{"formula": "Mg3Sc3Y", "sg": "No. 176", "xc": "r2SCAN meta-GGA", "EFG V_zz (Y) [×10²¹ V/m²]": 1.67, "(V_xx − V_yy)/V_zz at the Y site": 0.00, "EFG V_zz (Sc) [×10²¹ V/m²]": -0.88, "(V_xx − V_yy)/V_zz at the Sc site": 0.76, "magnitude of the Sc quadrupole coupling constant [MHz]": 4.66, "position of the highest-frequency peak in the scandium NQR spectrum [MHz]": 0.936}
{"formula": "ordered In0.5Ga0.5CrO3", "sg": "No. 146", "xc": "r²SCAN+U", "EFG V_zz (In) [×10²¹ V/m²]": 8.68, "(V_xx − V_yy)/V_zz at the In site": 0.00, "magnitude of the In quadrupole coupling constant [MHz]": 162, "position of the highest-frequency peak in the indium NQR spectrum [MHz]": 27.0, "EFG V_zz (Ga) [×10²¹ V/m²]": 2.99, "(V_xx − V_yy)/V_zz at the Ga site": 0.00}
{"formula": "CeRb2Cl4F2", "sg": "No. 12", "xc": "r²SCAN+rVV10", "EFG V_zz (Cl) [×10²¹ V/m²]": 3.71, "(V_xx − V_yy)/V_zz at the Cl site": 0.83, "magnitude of the Cl quadrupole coupling constant [MHz]": 7.34, "position of the highest-frequency peak in the chlorine NQR spectrum [MHz]": 4.07, "EFG V_zz (F) [×10²¹ V/m²]": 2.62, "(V_xx − V_yy)/V_zz at the F site": 0.41}
{"formula": "PuRb2As2O6", "sg": "No. 164", "xc": "r²SCAN+U", "EFG V_zz (Rb) [×10²¹ V/m²]": 4.05, "(V_xx − V_yy)/V_zz at the Rb site": 0.09, "magnitude of the Rb quadrupole coupling constant [MHz]": 13.1, "position of the highest-frequency peak in the rubidium NQR spectrum [MHz]": 6.55, "EFG V_zz (As) [×10²¹ V/m²]": -23.9, "(V_xx − V_yy)/V_zz at the As site": 0.01}
{"formula": "Mn4O7F", "sg": "Pc", "xc": "r²SCAN+U", "EFG V_zz (F) [×10²¹ V/m²]": -10.3, "(V_xx − V_yy)/V_zz at the F site": 0.98}
{"formula": "Rb2BeSiTe4", "sg": "Fddd", "xc": "r²SCAN+rVV10", "EFG V_zz (Rb) [×10²¹ V/m²]": 2.67, "(V_xx − V_yy)/V_zz at the Rb site": 0.36, "magnitude of the Rb quadrupole coupling constant [MHz]": 8.62, "position of the highest-frequency peak in the rubidium NQR spectrum [MHz]": 4.41, "EFG V_zz (Be) [×10²¹ V/m²]": 0.061, "(V_xx − V_yy)/V_zz at the Be site": 0.03}
{"formula": "MgSrSbBr", "sg": "No. 166", "xc": "r²SCAN+rVV10", "EFG V_zz (Br) [×10²¹ V/m²]": -2.70, "(V_xx − V_yy)/V_zz at the Br site": 0.00, "magnitude of the Br quadrupole coupling constant [MHz]": 20.1, "position of the highest-frequency peak in the bromine NQR spectrum [MHz]": 10.1}
{"formula": "UBeSr2S5", "sg": "No. 36", "xc": "r2SCAN meta-GGA", "EFG V_zz (Be) [×10²¹ V/m²]": -0.42, "(V_xx − V_yy)/V_zz at the Be site": 0.23, "magnitude of the Be quadrupole coupling constant [MHz]": 0.543, "position of the highest-frequency peak in the beryllium NQR spectrum [MHz]": 0.274}